Simulation summary

Task: estimate the r2SCAN+rVV10 result for Immm V3B4(110) on F-43m BeTe(110).
Answer: closest atomic contact across the interface 1.91 Å and interface dipole potential step ΔV 0.411 eV

Q: What does r2SCAN+rVV10 give for palladium diarsenide (100) grown on barium stannate (100)?
A: The closest atomic contact across the interface is 1.84 Å and the interface dipole potential step ΔV is 1.09 eV.

Q: What does r2SCAN+rVV10 give for monoclinic molybdenum dioxide (10-1) grown on Bi2Te2Se(0001)?
A: The closest atomic contact across the interface is 3.16 Å and the interface dipole potential step ΔV is 0.110 eV.

Q: What does r2SCAN+rVV10 give for silicon(111) grown on monoclinic bismuth vanadate (110)?
A: The closest atomic contact across the interface is 1.66 Å.

Task: estimate the r2SCAN+rVV10 result for Pm-3m Cu3Au(100) on Fm-3m ScN(100).
Answer: closest atomic contact across the interface 1.98 Å and interface dipole potential step ΔV 1.38 eV

Q: What does r2SCAN+rVV10 give for zirconium nitride (100) grown on hexagonal gallium nitride (10-10)?
A: The closest atomic contact across the interface is 2.12 Å and the interface dipole potential step ΔV is -2.62 eV.

Q: What does r2SCAN+rVV10 give for gold(111) grown on dysprosium oxytelluride (103)?
A: The closest atomic contact across the interface is 2.39 Å and the interface dipole potential step ΔV is 1.42 eV.

Q: What does r2SCAN+rVV10 give for indium monotelluride (110) grown on TlAsS2(001)?
A: The closest atomic contact across the interface is 2.69 Å and the interface dipole potential step ΔV is 0.811 eV.

Task: estimate the r2SCAN+rVV10 result for diplatinum silicide (101) grown on aluminum fluoride (01-12).
Answer: closest atomic contact across the interface 2.52 Å and interface dipole potential step ΔV -0.0304 eV

Q: What does r2SCAN+rVV10 give for tetragonal lead titanate (210) grown on Ba2BiSbO6(01-12)?
A: The closest atomic contact across the interface is 1.81 Å.

Task: estimate the r2SCAN+rVV10 result for BaPd(010) grown on NbRuSb(110), lattice match 2.
Answer: closest atomic contact across the interface 2.72 Å and interface dipole potential step ΔV -2.04 eV

Q: What does r2SCAN+rVV10 give for potassium(110) grown on K2Pt(110)?
A: The closest atomic contact across the interface is 3.13 Å and the interface dipole potential step ΔV is 0.243 eV.